Computed values

Zr5Te6 (P-3m1) by DFT (PBEsol) => formation energy per atom -0.96 eV/atom
TiZnLa2O6 (P2_1/c) by r2SCAN meta-GGA => formation energy per atom -3.27 eV/atom
Be2ZnTe3 (Cc) by HSEsol => formation energy per atom -0.52 eV/atom
Te2SO7 (Pmn2_1) by r²SCAN+rVV10 => formation energy per atom -1.27 eV/atom
Y4NCl5 (C2/m) by vdW-DF3-opt2 => formation energy per atom -2.13 eV/atom
β-ZrBaF6 by r²SCAN+rVV10 => formation energy per atom -4.20 eV/atom
Sr2Li2Ge3 (Cmcm) by r²SCAN+rVV10 => formation energy per atom -0.59 eV/atom
TcMoB (Cmcm) by r2SCAN meta-GGA => formation energy per atom -0.28 eV/atom
Pb2OSe (P2_1/m) by r2SCAN meta-GGA => formation energy per atom -0.90 eV/atom
Y5In2O2 (Imma) by r2SCAN meta-GGA => formation energy per atom -1.68 eV/atom
GdPt2Ga2 (P4/nmm) by r2SCAN meta-GGA => formation energy per atom -1.03 eV/atom
Ga2AgNaO4 (P-3m1) by r2SCAN meta-GGA => formation energy per atom -1.74 eV/atom